- Cs₂TlAs(010) surface (space group P2₁/m), 5.0 Å thick: WC ionization potential 1.51 eV
- Ba₄P₂O(110) surface (space group Cmce), 13.0 Å thick: HISS+SOC ionization potential 2.72 eV
- Pb₄SnSe₅(100) surface (space group C2/m), 18.6 Å thick: HSE12 ionization potential 4.62 eV
- NaMoO₃F(010) surface (space group P2₁/m), 3.7 Å thick: DFT (r2SCAN) ionization potential 8.37 eV
- ordered InSe₀.₂₅S₀.₇₅, freestanding sheet: vdW-DF-C09 (remark: doubtful) ionization potential 6.36 eV
- Zn₂SiO₄(101) surface (space group I4̄2m), 12.1 Å thick: HSE12 ionization potential 8.58 eV
- Pb4S3Se (space group P21/m), (010) surface, 4.2 Å film: DFT-PBEsol ionization potential 4.84 eV
- Cd3Hg2SeTe4 (space group Imm2), (100) surface, 4.6 Å film: DFT (r2SCAN) ionization potential 5.45 eV
- PbSnSTe(010) surface (space group P2₁/m), 8.6 Å thick: TASK ionization potential 4.60 eV
- Cd₂CuP₂O₈(001) surface (space group P1̄), 6.5 Å thick: DFT-PBEsol ionization potential 6.47 eV
- FrTlCl3 (space group Fm-3m), (110) surface, 7.8 Å film: HISS ionization potential 7.39 eV
- Ba₂Sr₂P₂O(100) surface (space group I4/mmm), 4.8 Å thick: DFT (r2SCAN) ionization potential 2.29 eV